monoclinic C10H2Ag4O8 (P2_1/c) by r2SCAN+rVV10 shifted to the HSE06 gap -> onset of direct absorption at 1 per μm 3.49 eV, theoretical onset above band gap 0.12 eV, onset of direct absorption at 10 per μm 3.59 eV, direct absorption at 589 nm 0.00 per μm, efficiency of an ideal solar cell 0.5 μm thick by direct absorption 1.3 %
triclinic C7H10Al3FNO12P3 (P-1) by r2SCAN+rVV10 shifted to the HSE06 gap -> onset of direct absorption at 1 per μm 5.39 eV, theoretical onset above band gap 0.21 eV, onset of direct absorption at 10 per μm 5.75 eV, direct absorption at 589 nm 0.00 per μm, efficiency of an ideal solar cell 0.5 μm thick by direct absorption 0.0 %